We ran SevenNet-0 (machine-learned potential) on rhombohedral Ba2BiSbO6 and found that its BaBiO3–BaSbO3 mixing energy (R-3 endmembers as reference) is -124.2 meV per atom.